## indium substituting for aluminum near the interface of amorphous Al2O3 on amorphous InGaZn4O7, 5.3 Å into the amorphous Al2O3 from interface 1, at a site bonded to 4 O
HISS results
remark: one site in one model; shallow levels aren't counted
stable charge state across the a-InGaZn4O7 band gap: 0.00 e